Calculated properties

r²SCAN gives Ag3F4 in P6_3/m an Ag 4d orbital occupancy per atom of 9.7, a centroid of the occupied Ag 4d PDOS (E_F = 0) of -1.96 eV, a F 2p orbital occupancy per atom of 5.7 and a centroid of the occupied F 2p PDOS (E_F = 0) of -4.15 eV.
r²SCAN gives Zr2Pd2Ga3 in C2/m a real part ε_1 of the complex permittivity for 633 nm light of -0.88 and an imaginary dielectric function ε_2(633 nm) of 19.